DFT results

1. Hf₂Ir₃V in R3̄m: r2SCAN meta-GGA B_0 249 GPa
2. RuSn in P2₁3: r2SCAN meta-GGA modulus of rigidity (G) 82 GPa, Young's modulus 211 GPa